DFT results

| compound | space group | system | functional | remark | volume per atom [Å3/atom] |
|---|---|---|---|---|---|
| ordered Hf0.5Ti0.5CoB3 | C2/m | 2:2 superlattice | r2SCAN+rVV10 | - | 8.6 |
| Co2NiCuAl2In2 | Pmm2 | 1:1 superlattice | HSE06 hybrid DFT | doubtful | 14.2 |
| Lu2BiO2 | I4/mmm | - | r2SCAN meta-GGA | - | 19.1 |
| Mn2Mo2Fe | P4/n | 2:2 superlattice | SevenNet-l3i5 (machine-learned potential) | - | 12.7 |